Simulation summary

1. (11-20)-oriented rhombohedral Mg3Y4Bi surface [R-3m], 5.3 Å film: HSE06 work function 3.46 eV
2. (100)-oriented monoclinic Co7Ga3 surface [C2/m], 11.3 Å film: PBEsol (remark: doubtful: the cells may differ in a second way, such as a distortion that only some of them made, so their differences needn't come from the stated change) density of states within about 0.2 eV of the Fermi level 1.041 states/eV per atom, spin polarisation near the Fermi level -50.43 %, largest spin moment on one atom 1.536 μB
3. (010)-oriented orthorhombic KNa2P surface [Pmmn], 6.4 Å film: r2SCAN surface energy 0.34 J/m²
4. tetragonal Ni5AlSe2 [I4/mmm]: r²SCAN+D3(BJ) volume 14.2 Å³ per atom
5. tetragonal K2YScTe8 [P422]: PBEsol volume 32.1 Å³ per atom
6. ScInS2, (11-20) surface slab, about 7 Å thick (on the ordered crystal's own axes): PBEsol ionization potential 5.00 eV
7. trigonal Ti2V5W5 [P3m1], W_{Ti}^0 center (14-fold site), 36-atom cell: PBEsol density of states within about 0.4 eV of the Fermi level 1.108 states/eV per atom
8. perovskite CsCaH3 [Pm-3m]: LDA bulk modulus 28 GPa
9. (10-10)-oriented trigonal MgPd3Cu2 surface [P-3m1], 3.7 Å film: PBEsol (remark: doubtful: the k-mesh, or the interpolation on it, may be too coarse) work function 4.85 eV
10. trigonal Mg2HgZnTe4 [P3m1], V_{Zn}^0 center, 32-atom cell: DD-RSH-CAM theoretical widest gap near the Fermi level 0.997 eV, theoretical gap between filled and empty levels 0.190 eV, net spin moment of the cell 2 μB, largest spin moment on one atom 0.427 μB
11. (100)-oriented monoclinic Sr3Cu2Ga7 surface [C2/m], 13.7 Å film: PBEsol work function 3.21 eV
12. Ba2Sr2O3 [Cmm2]: PBEsol (remark: doubtful: the gap is so narrow that the bands may be inverted) mean electron effective mass 0.27 electron masses